First-principles data

- one W adatom on the Ta(110) surface biaxially compressed by 1.5%: RPBE (remark: the same calculation in r2SCAN+rVV10 missed its lab check on metal adatoms) adatom adsorption energy E_ads (gas-phase atom as zero, negative if bound) -6.098 eV
- isolated Cu adatom on Cu(111) with 0.25 ML of Si substituted into the surface layer: r2SCAN+rVV10 (remark: this method missed its lab check on metal adatoms; the added element's arrangement is assumed) adatom adsorption energy E_ads (gas-phase atom as zero, negative if bound) -3.078 eV